First-principles data

α-cristobalite SiO₂(101) slab with single (Q3) silanols at a coverage of 4.9 nm⁻², Si atom (in C4H12NO3Si; bonded to N and 2 C, and to O of the surface) of the adsorbed product of the step O-SiMe2(NMe2)* + O3 → O-SiMe(NMe2)(CH2-OOOH)* (earlier: SiMe2(NMe2)2 binds at O-H and loses NMe2 as HNMe2), coverage = 0.61/nm2 by PBEsol ΔSCF on r²SCAN+rVV10 geometries (remark: its lab check passed, but had no case like this; the product may have lower forms) → core-level Si 2p3/2 binding energy (from the vacuum level of the adsorbate-free surface, calibrated to one measured line) 107.11 eV, core-level Si 2p3/2 binding-energy shift (relative to the substrate's own line) -1.29 eV
bare, unpassivated NiSi(010) (space group No. 62, Pnma setting, b shortest), surface Si atom (bonded to 4 Ni and Si, and to C of the adsorbate; level with the adsorbate-free surface's top heavy atom) beside intact adsorbed Mo(CO)6, coverage = 0.89/nm2 by PBEsol ΔSCF on r²SCAN+rVV10 geometries (remark: its lab check passed, but had no case like this; the thin slab distorts; the surface is metastable, as it has a lower form; at best metastable, as a reacted form is lower; a bond of the surface opens) → core-level Si 2p3/2 binding energy (from the Fermi level, calibrated to one measured line) 99.44 eV, core-level Si 2p3/2 binding-energy shift (relative to the substrate's own line) -0.33 eV
hydrogen-passivated Si(100)-2×1 surface with a single H on every dimer atom, surface Si atom (bonded to 3 Si, and to Si of the adsorbate; level with the adsorbate-free surface's top heavy atom) beside the adsorbed product of the step Si-H* + Si(OEt)4 → Si-Si(OEt)3* + EtOH, coverage = 0.85/nm2 by PBEsol ΔSCF on r²SCAN+rVV10 geometries (remark: its lab check passed, but had no case like this; the product may have lower forms) → core-level Si 2p3/2 binding energy (from the vacuum level of the adsorbate-free surface, calibrated to one measured line) 104.00 eV, core-level Si 2p3/2 binding-energy shift (relative to the substrate's own line) 0.01 eV
bare CoSi2(111), ending in a Si-Co-Si trilayer, surface Si atom (bonded to 2 Co and 3 Si, and to F of the adsorbate; level with the adsorbate-free surface's top heavy atom) beside reacted F2 (split into 2 × F (on Si)), coverage 0.91 per nm² by RPBE ΔSCF on r²SCAN+rVV10 geometries (remark: its lab check passed, but had no case like this; other products may be lower) → core-level Si 2p3/2 binding energy (from the Fermi level, calibrated to one measured line) 99.88 eV, core-level Si 2p3/2 binding-energy shift (relative to the substrate's own line) 0.38 eV
bare C54-TiSi2(001), surface Si atom (bonded to Si, and to 3 O of the adsorbate; 0.5 Å above the adsorbate-free surface's top heavy atom) beside reacted O3 (split into 3 × O (on Si and Ti)), coverage 0.64 per nm² by RPBE ΔSCF on r²SCAN+rVV10 geometries (remark: its lab check passed, but had no case like this; the thin slab distorts; the surface is metastable, as it has a lower form; other products may be lower) → core-level Si 2p3/2 binding energy (from the Fermi level, calibrated to one measured line) 101.04 eV, core-level Si 2p3/2 binding-energy shift (relative to the substrate's own line) 1.96 eV